We ran r2SCAN on KLiMnCl6 (potassium lithium manganese chloride) (space group P312, No. 149) (remark: doubtful) and found that its hole effective mass (harmonic mean over directions) is 4.353 m_e.